| formula | symmetry | system | functional | result |
|---|---|---|---|---|
| Fe2Mg4LiH13 | P63/mmc | - | r2SCAN shifted to the HSE06 gap | refractive index at 589 nm (across c) 2.03; refractive index at 589 nm (along c) 1.97 |
| UCuKSe4 | P21/m | - | r2SCAN+rVV10 | net magnetic moment 0.00 μB/atom |
| ZnIrFe2 | P4/mmm | 193Ir Mössbauer spectrum | r²SCAN | isomer shift against Ir metal (Ir) 0.13 mm/s |
| InAcLi2O4 | I-42m | - | r²SCAN | mean Bader charge (Li) 0.89 e; mean Bader charge (In) 1.78 e; mean Bader charge (Ac) 2.24 e; mean Bader charge (O) -1.45 e |
| Na6SrBr8 | Fm-3m | - | r2SCAN+rVV10 | field gradient Vzz (Na) -0.076 ×10²¹ V/m²; field gradient's asymmetry (Na) 0.86; quadrupole coupling size (Na) 0.191 MHz; highest NQR line (Na) 0.106 MHz; field gradient Vzz (Sr) 0.00 ×10²¹ V/m² |
| C8H9N3O | P-1 | - | r2SCAN + spin-orbit coupling | valence spin splitting 0.00 meV; valence spin splitting coefficient α 0.00 eV Å; conduction spin splitting 0.00 meV; conduction spin splitting coefficient α 0.00 eV Å |
| Y6PtTe5 | C2/m | - | r2SCAN+rVV10 | resistivity times mean free path along worst axis 99.9 ×10⁻¹⁶ Ω m² |
| KGaP2O7 | P21/c | - | r²SCAN | electrons per atom (filled shells, P 3p) 1.1; band centre from the valence band top (filled shells, P 3p) -5.27 eV; electrons per atom (filled shells, O 2p) 5.0; band centre from the valence band top (filled shells, O 2p) -2.80 eV |
| CuAg4Ga7 | P-3m1 | - | r²SCAN | plasma frequency 7.38 eV; rms Fermi velocity 10.5 ×10⁵ m/s; resistivity times mean free path 9.94 ×10⁻¹⁶ Ω m²; lowest plasma frequency 5.81 eV; highest plasma frequency 8.05 eV; resistivity times mean free path along best axis 8.43 ×10⁻¹⁶ Ω m² |
| Nb5TaTe12 | C2/m | - | r2SCAN+rVV10 | site moments (Ta) 0.09 μB |
| Ti4C3Sb | P63/mmc | - | r²SCAN | colour CIELAB (L*) 74; colour CIELAB (a*) 3; colour CIELAB (b*) 3; colour CIELAB (C*) 4 |
| AlRhFeZr | F-43m | - | r²SCAN | electron density of states mass 3.1 m_e; effective density of conduction states at 300 K 1.4e+20 per cm³; distance to the next conduction band of its spin 0.00 eV; hole mass 0.39 m_e; hole density of states mass 1.4 m_e; effective density of valence states at 300 K 4.3e+19 per cm³ |
| AgPt6Mg5 | Immm | - | r²SCAN | absorption of a small sphere in water (400 to 700 nm) 20 μm²/μm³; absorption of a small sphere in water (700 to 1350 nm) 5.8 μm²/μm³ |
| RePaMnO6 | P-31c | - | r2SCAN+U | magnetisation 0.30 T |
| Mn3B7O13I | F-43c | - | HSE | sizes of the largest moments within atomic spheres (Mn) 4.22 μB |
| TlSn2Cl5 | I4/mcm | - | r2SCAN+rVV10 | electron density of states mass 1.6 m_e; effective density of conduction states at 300 K 5.2e+19 per cm³; distance to the next conduction band 0.33 eV; hole mass 1.9 m_e; hole density of states mass 5.0 m_e; effective density of valence states at 300 K 2.8e+20 per cm³ |